Simulation summary

When Al4B4N4As3P (space group P-6m2) is calculated with DFT (LDA) (remark: doubtful: it includes the strain energy of another functional's geometry), the mixing enthalpy with respect to P$\bar{6}$m2 AlBNAs and P$\bar{6}$m2 AlBNP is -3.453 meV atom⁻¹.